crystal, symmetry, case, theory, remark, result
tetragonal AlAg, P4/mmm, 3/3 superlattice, PBE, -, "near-Fermi-level density of states (DOS, window half-width ≈ 0.4 eV) 0.363 states/eV per atom; orientationally averaged unscreened plasma frequency 8.502 eV; intraband plasma energy for polarisation parallel to the basal plane 9.274 eV; ωp ∥ c 6.697 eV; (ρλ)_avg over directions 8.203 10⁻¹⁶ Ω m²; resistivity–mean free path product in the basal plane 6.927 10⁻¹⁶ Ω m²"
rhombohedral CoNiSi2Ge2, R-3m, 4/4 superlattice, PBEsol, -, "near-Fermi-level density of states (DOS, window half-width ≈ 0.4 eV) 0.268 states/eV per atom"
orthorhombic TaNbCN, Pmma, 1/1 superlattice, PBE, -, "near-Fermi-level density of states (DOS, window half-width ≈ 0.4 eV) 0.412 states/eV per atom"
monoclinic ZrWSn2Se4S4, C2/m, 1/1 superlattice, r2SCAN, -, "near-Fermi-level density of states (DOS, window half-width ≈ 0.4 eV) 0.393 states/eV per atom"
monoclinic Pd4SiGe3, Pm, -, WC, -, "near-Fermi-level density of states (DOS, window half-width ≈ 0.4 eV) 0.282 states/eV per atom"
tetragonal Cd2TeSe, P4/nmm, 2/2 superlattice, PBE, doubtful, "near-Fermi-level density of states (DOS, window half-width ≈ 0.4 eV) 0.283 states/eV per atom"
orthorhombic TiTaSi4, F222, -, PBE, -, "near-Fermi-level density of states (DOS, window half-width ≈ 0.4 eV) 0.287 states/eV per atom"
tetragonal CoNiGe4, P4/mmm, -, r2SCAN, -, "near-Fermi-level density of states (DOS, window half-width ≈ 0.4 eV) 0.337 states/eV per atom"
Cd2MnNiO4, P3m1, 1 + 1 superlattice, rSCAN, not the ground state, "near-Fermi-level density of states (DOS, window half-width ≈ 0.4 eV) 0.243 states/eV per atom; spin polarization around the Fermi energy -46.80 %; highest spin magnetic moment among all atomic sites 4.286 μB"
orthorhombic YNiC2, Amm2, -, r2SCAN+rVV10, -, "near-Fermi-level density of states (DOS, window half-width ≈ 0.4 eV) 0.279 states/eV per atom"
FeCoPt2Pd2Ni2, Pmmm, 1 + 1 superlattice, LDA, -, "near-Fermi-level density of states (DOS, window half-width ≈ 0.4 eV) 1.312 states/eV per atom; spin polarization around the Fermi energy -53.86 %; highest spin magnetic moment among all atomic sites 3.083 μB"
Fe2CoAg, Pmmm, -, r2SCAN, -, "near-Fermi-level density of states (DOS, window half-width ≈ 0.4 eV) 0.634 states/eV per atom; spin polarization around the Fermi energy -57.55 %; highest spin magnetic moment among all atomic sites 2.973 μB"
monoclinic Hf2S2SeTe, Cm, -, r2SCAN, -, "near-Fermi-level density of states (DOS, window half-width ≈ 0.4 eV) 0.153 states/eV per atom"
trigonal Co2Zn2O2TeSe, P3m1, 1/1 superlattice, PBE, "doubtful: the average over energy may be far from the value at the Fermi level itself, and can even change the other way", "near-Fermi-level density of states (DOS, window half-width ≈ 0.4 eV) 0.611 states/eV per atom"
orthorhombic MnFeW2Si4, Pmm2, 1/1 superlattice, PW91, -, "near-Fermi-level density of states (DOS, window half-width ≈ 0.4 eV) 0.633 states/eV per atom; spin polarization around the Fermi energy 0.76 %; highest spin magnetic moment among all atomic sites 1.162 μB"
tetragonal BaSrAl8, P4/mmm, 1/1 superlattice, LDA, -, "near-Fermi-level density of states (DOS, window half-width ≈ 0.4 eV) 0.281 states/eV per atom"